Calculated properties

When Cl8MgPbSn2 (P2/m, monoclinic) is calculated with r²SCAN+rVV10, the hole mass (at 19° from [101]) is 0.47 m_e, the hole mass (at 21° from [10−1]) is 2.5 m_e and the hole mass (along b) is 2.8 m_e.
When AsSeTe (C2/m, monoclinic) is calculated with r²SCAN+rVV10, the hole mass (along b) is 0.16 m_e, the hole mass (at 5° from the normal to the ab plane) is 0.21 m_e and the hole mass (at 5° from a) is 0.59 m_e.